DFT results

Task: estimate the r2SCAN meta-GGA result for the (010) surface of CaMgGeO4 (space group Pnma).
Answer: E_vac − E_VBM 4.06 eV